First-principles data

r²SCAN gives VTi₅ZrN₇ (space group No. 160) a density of states within about 0.4 eV of the Fermi energy of 0.459 states/eV per atom.
GGA-PBEsol predicts that ordered Ca₂Au₂As₀.₅P₀.₅Bi (space group No. 156) (on the lattice of Sr4Au4AsPBi2) has a density of states within about 0.4 eV of the Fermi energy of 0.332 states/eV per atom.
GGA-PBEsol gives Mo2Al3 (space group I4/mmm) (at 6 GPa) an atomic volume of 14.6 Å³/atom.
BEEF-vdW predicts that NbS (space group No. 187) (+2% biaxial strain in the (10-10) plane) has a calculated VBM–CBM gap of 0.00 eV.